Calculated properties

Task: estimate the r2SCAN+U result for Mg2Ni2Ta2O9 in P-3c1.
Answer: percentage of the positive CTE contribution offset by negative-Grüneisen modes at room temperature (r2SCAN+U) 0.00 % and r2SCAN+U full-QHA orientation-averaged linear expansion coefficient αL(300 K) 8.3 10⁻⁶/K

Q: What does r2SCAN+U give for CrGeO4 in I41md?
A: The percentage of the positive CTE contribution offset by negative-Grüneisen modes at room temperature (r2SCAN+U) is 0.00 % and the r2SCAN+U full-QHA orientation-averaged linear expansion coefficient αL(300 K) is 5.9 10⁻⁶/K.

Q: What does r2SCAN+U give for low-temperature tetragonal La2NiO4?
A: The percentage of the positive CTE contribution offset by negative-Grüneisen modes at room temperature (r2SCAN+U) is 0.00 % and the r2SCAN+U full-QHA orientation-averaged linear expansion coefficient αL(300 K) is 9.6 10⁻⁶/K.
As measured, La2NiO4 (Ruddlesden-Popper) has a linear thermal expansion coefficient of 13 10⁻⁶/K (oxygen-excess (4+delta)).

Q: What does r2SCAN+U give for Na4CuO3 in Cc?
A: The percentage of the positive CTE contribution offset by negative-Grüneisen modes at room temperature (r2SCAN+U) is 1 %, the r2SCAN+U full-QHA orientation-averaged linear expansion coefficient αL(300 K) is 17.1 10⁻⁶/K and the E·⟨αL⟩² (⟨αL⟩ from r²SCAN+U at room temperature) is 12.6 J/(m³ K²).

Task: estimate the r2SCAN+U+rVV10 result for KMnBr3 in Pnma.
Answer: percentage of the positive CTE contribution offset by negative-Grüneisen modes at room temperature (r2SCAN+U) 0.00 % and Young's modulus × (mean linear CTE at room temperature, r2SCAN+U+vdW)² 28.4 J/(m³ K²)

Q: What does r2SCAN+U give for Mn7SiO12 in I41/acd?
A: The percentage of the positive CTE contribution offset by negative-Grüneisen modes at room temperature (r2SCAN+U) is 0.00 %, the r2SCAN+U full-QHA orientation-averaged linear expansion coefficient αL(300 K) is 8.0 10⁻⁶/K and the relaxation strength for thermoelastic damping at room temperature from r²SCAN+U is 9.78 parts per thousand.

Task: estimate the r2SCAN+U result for NiVF6 in R-3.
Answer: percentage of the positive CTE contribution offset by negative-Grüneisen modes at room temperature (r2SCAN+U) 0.00 %, r2SCAN+U full-QHA orientation-averaged linear expansion coefficient αL(300 K) 24.6 10⁻⁶/K, maximum eigenvalue of the thermal expansion tensor at room temperature calculated with r²SCAN+U 39.1 10⁻⁶/K, minimum directional thermal expansion coefficient at room temperature (r2SCAN+U) -2.7 10⁻⁶/K and thermal expansion coefficient along the axis of lowest expansion at room temperature (r2SCAN+U) -2.7 10⁻⁶/K

Task: estimate the r2SCAN+U result for CdNiF6 in R-3.
Answer: percentage of the positive CTE contribution offset by negative-Grüneisen modes at room temperature (r2SCAN+U) 6 %, r2SCAN+U full-QHA orientation-averaged linear expansion coefficient αL(300 K) 18.8 10⁻⁶/K, maximum eigenvalue of the thermal expansion tensor at room temperature calculated with r²SCAN+U 23.8 10⁻⁶/K, minimum directional thermal expansion coefficient at room temperature (r2SCAN+U) 2.0 10⁻⁶/K and thermal expansion coefficient along the axis of lowest expansion at room temperature (r2SCAN+U) 2.0 10⁻⁶/K